DFT results

rhombohedral Cs2InBiI6 (R-3, No. 148) by RS-DDH -> calculated maximum bandgap in the neighbourhood of the Fermi energy 1.760 eV, calculated E_gap (HOMO-LUMO) 1.760 eV